Calculated properties

crystal; system; theory; remark; result
Al(C₂H₅)₃* + RuF₅* → Al(C₂H₅)₃F* + RuF₄* step on the (110) surface of RuAl with mixed Al/Ru termination; -; r²SCAN+rVV10//rev-vdW-DF2; "this method puts whole depositions too far uphill; a bond is so stretched that an adsorbate may be little more than its pieces; the energy of spin polarization is rev-vdW-DF2's; the slab's lower magnetic state isn't used"; reaction energy E_rxn, non-interacting separate adsorbates -1.30 eV
the reaction CHCHCHC* → CCHCHC* + H* on Mo/Si-terminated tetragonal MoSi2(110); -; rev-vdW-DF2; not checked against measurements; reaction energy E_rxn, non-interacting separate adsorbates 0.03 eV
SiClOC(CH₃)(CHC(CH₃)(O))(a) → SiOC(CH₃)(CHC(CH₃)(O))(a) + Cl(a) on CoSi₂ (110) with Co/Si termination; -; rev-vdW-DF2; not checked against measurements; reaction energy E_rxn, non-interacting separate adsorbates 0.48 eV
P-doped silica glass (PSG, atomic P/Si = 1/8, Si₃₂P₄O₇₄ supercell); reaction P-O + CH3OH → P-OCH3 + H-O of one molecule with one P-O bond, one bond chosen as representative, 1.58 Å long, coordination 4 O at the attacked P and 2 P at the leaving O, angle at that O 132°; PBE0-D3(BJ) on r²SCAN+rVV10 geometries; "the same calculation in r2SCAN+rVV10 missed its lab check on reaction energies; the glass is a bond-switching model"; overall reaction energy from the free gas molecule and guest-free glass to the product (negative if downhill) 0.01 eV
reaction MoHCp2* → MoCp2* + H* on Si-terminated Mo5Si3(110); -; optB88-vdW//rev-vdW-DF2; this method puts whole depositions too far uphill; reaction energy E_rxn, non-interacting separate adsorbates -0.58 eV
otherwise adsorbate-free Si(001)-2×1 at −3.0% in-plane strain; "reaction SiH2Cl* → SiH2* + Cl* (decomposition of an adsorbed fragment; the group's Cl moves to a surface Si atom that is three or more bonds from its site, and its Si atom bonds to a surface Si atom that is two bonds from its site) at the two atoms of one dimer (Si-SiH2Cl and Si-Cl), 2.22 nm² supercell"; rev-vdW-DF2//r²SCAN+rVV10; "not checked against measurements; a state with two lone dangling bonds may have a lower, spin-polarized form; the reference surface relaxed to a lower form"; Δ_rE -0.20 eV
splitting of surface-bound SiH₃Br into surface-bound SiH₃ and one bromine adatom on the silicon/titanium-terminated (131) face of C54 TiSi₂ (a-axis shortest, c-axis longest); -; rev-vdW-DF2; not checked against measurements; reaction energy E_rxn, non-interacting separate adsorbates -1.11 eV
elementary step CH₃NH* + * → CH₃* + NH* on Al-terminated Ni₂Al₃(101̄1); -; RPBE//rev-vdW-DF2; not checked against measurements; reaction energy E_rxn, non-interacting separate adsorbates -0.64 eV
bare wurtzite ZnO(10-10); reaction SiH3(NiPr2) → SiH3* + NiPr2* (dissociative adsorption), 1.34 nm² cell; HSE06-D3(BJ)//r²SCAN+rVV10; "not checked against measurements; charge probably enters the slab's conduction band, so it's sensitive to the k-mesh and method; other bonds change too; the path was followed in a higher electronic state"; E(product) − E(separated reactants) -0.87 eV
reaction cyclo[CCCCHCHCH]* → CCHCHCHCC* on Si-terminated tetragonal WSi2(112) precovered with 14.5 Si per nm²; supercell area of 1.24 nm²; r²SCAN+rVV10//rev-vdW-DF2; "not checked against measurements; the surface itself rearranges; the layer rearranges into a lower form than its reference; the layer rearranges into a higher form than its reference, and a lower one may exist; the search may have missed a lower arrangement of the layer"; reaction energy E_rxn, non-interacting separate adsorbates 1.41 eV
the reaction CH3C(CH3)NCCH2* → CH3CCH3* + CH2CN* on Ni/Si-terminated NiSi(010) (axes b < a < c); -; rev-vdW-DF2; not checked against measurements; reaction energy E_rxn, non-interacting separate adsorbates -0.22 eV
reaction CH₃CH₂I* → CH₃CHI* + H* on Ru(0001) precovered with 1.3 DMPD per nm²; 1.59 nm² cell, dmpd: 2,4-dimethylpentadienyl; RPBE//rev-vdW-DF2; not checked against measurements; reaction energy E_rxn, non-interacting separate adsorbates 0.38 eV
N(CH₃)₂ elimination from surface-bound Ti(N(CH₃)₂)3, giving adsorbed Ti(N(CH₃)₂)2 and adsorbed N(CH₃)₂, on Si/Ti-terminated Ti₅Si₃(0001); -; r²SCAN+rVV10//rev-vdW-DF2; "this method puts whole depositions too far uphill; run without spin, with rev-vdW-DF2's change with spin added; the program warned about an electronic state"; reaction energy E_rxn, non-interacting separate adsorbates -0.45 eV
reaction Ti(N(CH3)2)Cp(NH)* + H* → TiCp(NH)* + HN(CH3)2* on N/Ti-terminated TiN(100); -; optB88-vdW//rev-vdW-DF2; this method puts whole depositions too far uphill; reaction energy E_rxn, non-interacting separate adsorbates 0.75 eV
clean (101̄0) face of GaN in which one silicon atom occupies the nearest like surface site sharing no bond with the reaction site; "reaction Ga(CH3)3(g) → Ga(CH3)2* + CH3* (dissociative adsorption; Ga(CH3)2 goes to the N atom and CH3 to the Ga atom) at two bonded surface atoms (bare Ga and bare N), 1.32 nm² supercell"; ωB97M-V//r²SCAN+rVV10; not checked against measurements; E(product) − E(separated reactants) -2.69 eV
surface reaction SiFI(a) → SiI(a) + F(a) on the Si termination of HfSi(210) (unit cell axes b < c < a); -; optB88-vdW//rev-vdW-DF2; not checked against measurements; reaction energy E_rxn, non-interacting separate adsorbates -0.35 eV